First-principles data

compound, space group, case, theory, remark, mean electron effective mass [electron masses]
ordered In₀.₅Al₀.₅P, P4̄m2, "uniaxial strain ∥ [001]: -3%, transverse dimensions constant", PBE, doubtful, 0.27
LiAgP₂S₆, C2, -, PBE, -, 2.27